Calculated properties

At the PBEsol level, a (101)-oriented Y₄Ag surface (space group No. 139) (10.4 Å thick film) shows a surface energy of 1.23 J/m². At the r2SCAN level, Sr2Rh4ZnGa3 (space group C222) shows an electronic density of states near the Fermi level (within about 0.4 eV) of 0.344 states/eV per atom.